First-principles data

crystal & system & theory & remark & log10 of the backward rate constant in site⁻¹ s⁻¹ at 300 °C and unit coverages \\
\hline
reaction RhO(EtCp)* → Rh(EtCp)* + O* on Rh(100) & - & harmonic transition-state theory on r²SCAN+rVV10//rev-vdW-DF2 & the same calculation in rev-vdW-DF2 missed its lab check on barriers & 9.1 \\
reaction Cu(CH3N(CH2)CH2CH(CH3)O)(dmap)* → Cu(dmap)* + CH3N(CH2)CH2CH(CH3)O* on Al/Cu-terminated θ-CuAl2(101) & dmap: 1-dimethylamino-2-propoxide & harmonic transition-state theory on r²SCAN+rVV10//rev-vdW-DF2 & the same calculation in rev-vdW-DF2 missed its lab check on barriers; the surface itself rearranges; no saddle was found on the path & 2.4 \\
the reaction O3* → O2* + O* on Ir(211) precovered with 9.1 O per nm² & 1.09 nm² cell & harmonic transition-state theory on rev-vdW-DF2 & this method missed its lab check on clean surfaces' barriers; the layer rearranges into a higher form than its reference, and a lower one may exist; the layer has a lower arrangement that the search missed; the search may have missed a lower arrangement of the layer; no saddle, as the path falls straight to the products & -9.7 \\
reaction Ru(EtCp)(dmpd)* → Ru(cyclo[C(CHCH3)CHCHCHCH])(dmpd)* + H* on Ru(0001) & dmpd: 2,4-dimethylpentadienyl & harmonic transition-state theory on RPBE//rev-vdW-DF2 & an adsorbate's ring lies on the surface, and has nearly left its metal & -1.4 \\